First-principles data

| formula | case | theory | remark | result |
|---|---|---|---|---|
| dissociation of surface-bound cyclo[CH(SiI2)CHCHCHCH] into cyclo[CH(SiI)CHCHCHCH]* and I* on CoSi2(111) terminated by Si | - | RPBE//rev-vdW-DF2 | not checked against measurements | reaction energy for separately adsorbed reactants and products -0.51 eV |
| H/O/TiN(111) with a full O layer on the next-layer N sites and an H:O ratio of 1:3, H sitting on O | reaction OH* + BuPO3H2 → O2P(OH)Bu* + H2O (BuPO3H2 = butylphosphonic acid), supercell area of 0.93 nm² | rev-vdW-DF2//r2SCAN+rVV10 | r2SCAN+rVV10 missed its lab check on barriers; from a constrained structure, not a true saddle | activation barrier relative to the adsorbed state 2.46 eV; transition-state energy relative to the separated reactants 0.96 eV |
| tetragonal (P42/nmc) ZrO2 with La on 12.5% of the cation sites, Si on 6.25% of the cation sites and compensating vacancies on 3.12% of the O sites | stress-free, one quasi-random Zr26La4Si2O62 cell | GGA-PBEsol | not checked against measurements; the tetragonal cell is distorted, and is tetragonal only on average | shortest axis of the pseudocubic unit cell 5.139 Å; intermediate pseudocubic lattice parameter 5.182 Å; largest of the three pseudocubic cell lengths 5.193 Å |
| reaction 11/3 WSi2(s) + W(C6H6)2(g) → 22/3 SiC(s) + 14/3 WC(s) + 6 H2(g) | - | r2SCAN+rVV10//rev-vdW-DF2 | this method missed its lab check, putting depositions too far uphill | ZPE-uncorrected reaction energy (electronic energies only) -6.17 eV; reaction Gibbs energy at 200 °C with all gaseous species at partial pressures of 1 bar -9.83 eV; reaction Gibbs energy at 300 °C with all gaseous species at partial pressures of 1 bar -10.30 eV; reaction Gibbs energy at 400 °C with all gaseous species at partial pressures of 1 bar -10.79 eV |
| metathesis reaction IrF6 + TiCl4 → IrClF5 + TiCl3F in the gas phase | - | ωB97X-D3(BJ) | - | first reactant's reacting Ir–F bond length 1.83 Å; Mayer bond order of the reacting Ir-F bond in the first reactant 0.96; net charge on the Ir atom in reactant 1 by Hirshfeld partitioning 0.87 e; second reactant's reacting Ti–Cl bond length 2.16 Å; Ti-Cl Mayer BO (reacting bond, reactant 2) 1.20; titanium partial charge in reactant 2 (Hirshfeld scheme) 0.42 e |
| bare ruthenium(0001) | (diisopropylamino)silane adsorbed on a full inhibitor layer of aniline (bound by aniline → C6H6N* + ½ H2; 1.9 per nm²), supercell area of 1.57 nm² | optB88-vdW//r2SCAN+rVV10 | not checked against measurements | ΔE_ads for the molecularly adsorbed state (negative = stable) -2.66 eV |
| bare cubic TaN(100), distorted | C atom (in C3H9Si; bonded to 3 H and Si; one of 3 alike) of reacted SiHMe3 (split into C3H9Si (on N) and H (on Ta)), coverage 0.65 per nm² | r2SCAN+rVV10 | the thin slab distorts; the surface is metastable, as it has a lower form; other products may be lower | d_min(C–H) 1.09 Å; d_max(C–H) 1.10 Å; C–Si bond length 1.87 Å; height h above the top non-H atom of the adsorbate-free slab 2.8 Å |
| W segregant at the coincidence interface between Cu(111) and β-Si3N4(0001) | one solute atom per 0.50 nm², with Si3N4 strained -0.3% and -0.3% to fit a 9:1 surface-cell match at 0° rotation | r²SCAN | this method missed its lab check; an idealized interface, with no sites tried inside the Si3N4; the conductor would break within itself first; the fracture surfaces are metastable | ΔW_sep per solute atom (Rice-Wang), solute on the Cu fracture surface, negative for embrittlement 0.64 eV; areal change in interface separation energy caused by the solute, solute left on the Cu surface 0.21 J m⁻² |
| a-InGaZnO4 at a low density of 4.75 g/cm³ | O atom (bonded to 3 In; 3.07 Å from the defect) at interstitial H (charge -1; as H on metal; nearest metals Ga at 1.5 Å, In at 3.0 Å, Ga at 3.2 Å, Ga at 3.4 Å and Ga at 3.5 Å) | HSE06 on r2SCAN geometries | such values missed their lab check; a learned potential made the glass; usually not the lowest form at this charge | ¹⁷O quadrupole coupling constant (C_Q) 5.38 MHz |
| dissociation of adsorbed SiF2N(CH3)2 into adsorbed N(CH3)2 and SiF2 on the Si-terminated NbSi2(10-12) surface | - | harmonic transition-state theory on optB88-vdW//rev-vdW-DF2 | the same calculation in rev-vdW-DF2 missed its lab check on barriers | log10 of the forward rate constant in s⁻¹ at 200 °C 3.4; log10 of the forward rate constant in s⁻¹ at 300 °C 5.2; log10 of the forward rate constant in s⁻¹ at 400 °C 6.5; 300 °C reverse rate constant per site at unit coverages, log10(k/s⁻¹) 7.7 |
| reaction 3/2 MoSi2(s) + MoO2Br2(g) → 1/2 Mo5Si3(s) + SiO2(s) + 1/2 SiBr4(g) | - | RPBE//rev-vdW-DF2 | this method missed its lab check, putting depositions too far uphill | ZPE-uncorrected reaction energy (electronic energies only) -2.99 eV; reaction Gibbs energy at 200 °C with all gaseous species at partial pressures of 1 bar -2.32 eV; reaction Gibbs energy at 300 °C with all gaseous species at partial pressures of 1 bar -2.19 eV; reaction Gibbs energy at 400 °C with all gaseous species at partial pressures of 1 bar -2.07 eV |
| formation of [NbO(C2H6O7P2)(OH)(H2O)2] from [NbO(OH)3(H2O)2] and C2H8O7P2 in aqueous solution with release of 2 H2O | ligand, in any protonation state: 1-hydroxyethane-1,1-diphosphonate | r2SCAN-D4/SMD//B3LYP-D4 with 12 explicit outer waters | not checked against measurements, and ωB97M-V/SMD's mean absolute error on binding constants is 1.8 log units; a species often fell apart among outer waters | decadic logarithm of Keq at 25 °C 7.9 |